DFT results

B2KO6Sb (R-3, No. 148) / r2SCAN / total magnetic moment per atom: 0.00 μB per atom
kotulskite (PdTe) / PBE / total magnetic moment per atom: 0.00 μB per atom
cubic NaO3Ta / r2SCAN / total magnetic moment per atom: 0.00 μB per atom
B2F7Rb (Cm, No. 8) / r²SCAN+rVV10 / total magnetic moment per atom: 0.00 μB per atom